Compound; Symmetry; Method; Remark; Highest phonon wavenumber at q = 0 (without LO–TO splitting) [cm^-1]
Sr2AgCuS2F2; P-4m2; DFT (r2SCAN); "has imaginary modes; without LO-TO splitting"; 320
Al2ScCON; R-3m, No. 166; DFT (r2SCAN); without LO-TO splitting; 772
Ba3CrS5; P63/mcm; DFT (r2SCAN); "has imaginary modes; without LO-TO splitting"; 304
YLaTe3; Cmcm, No. 63; r2SCAN+rVV10; without LO-TO splitting; 189
La3OsO7; Cmcm; DFT (r2SCAN); without LO-TO splitting; 755
ZnMn3O7·3H2O; R-3, No. 148; r2SCAN+U+rVV10; without LO-TO splitting; 3580
V3GaZn2O8; R-3, No. 148; r2SCAN+U; without LO-TO splitting; 683
matlockite-type LaOCl; -; DFT (r2SCAN); without LO-TO splitting; 464
elpasolite HoNaCs2Cl6; -; r2SCAN+rVV10; without LO-TO splitting; 299
C4H14Cl4HgN2; P21/c, No. 14; r2SCAN+rVV10; without LO-TO splitting; 3347
L12 FePd3; Pm-3m; DFT (r2SCAN); without LO-TO splitting; 218
TiMnMgS4; Imma, No. 74; DFT (r2SCAN); without LO-TO splitting; 370